Simulation summary

According to r²SCAN, a Ga atom (bonded to 4 O; 3.25 Å from the defect) at an O vacancy (charge +2; the missing O was bonded to 1 In, 1 Ga and 2 Zn; nearest metals Zn at 1.8 Å, Zn at 1.8 Å, Ga at 2.7 Å, In at 3.0 Å and Zn at 3.0 Å) in amorphous InGaZnO4 quenched at 3 K/ps (remark: such values missed their lab check; a learned potential made the glass; includes a lasting rearrangement of the glass; the sign means little, as η is near 1) has a gallium-71 quadrupolar coupling C_Q of 6.0 MHz and an electric-field-gradient (EFG) asymmetry η of 0.94.